Calculated properties

We ran DFT-PBEsol on CdPbSe2 (P3m1) and found that its mean electron mass is 0.34 m_e.
When Ga2AlP2As (P3m1) is calculated with DFT-PBEsol (remark: doubtful), the mean electron mass is 0.37 m_e.
We ran DFT-PBEsol on Hf2LuNaO6 (Pmm2) and found that its mean electron mass is 0.43 m_e.
When quaternary Heusler AlCoMnV is calculated with rSCAN (remark: doubtful: the gap is so narrow that the bands may be inverted), the mean electron mass is 0.43 m_e.
When MgN4Si2Zn (Pc) is calculated with DFT-PBE, the mean electron mass is 0.34 m_e.
When CaHf2O6Pb (P4/mmm) is calculated with PW91 (remark: doubtful), the mean electron mass is 0.70 m_e.
When Na2SnMoO6 (R-3) is calculated with DFT-PBEsol, the mean electron mass is 0.77 m_e.
We ran DFT-PBEsol on BaO4S (Cmcm) and found that its mean electron mass is 0.50 m_e.
When NbO4Sc (P-4m2) (using the YNbO4 cell parameters) is calculated with DFT-PBE (remark: doubtful), the mean electron mass is 0.64 m_e.
We ran WC on BaK2S2 (P-3m1) and found that its mean electron mass is 0.32 m_e.
We ran DFT-r2SCAN on Li3O12TaTe4 (P1) and found that its mean electron mass is 1.43 m_e.
We ran DFT-r2SCAN on β-AsLiSe2 (remark: doubtful) and found that its mean electron mass is 0.27 m_e.